With r²SCAN, we obtain for the (111) surface of cubic Ag2O in Pn-3m (11.1 Å film) an ionization energy of 5.1 eV.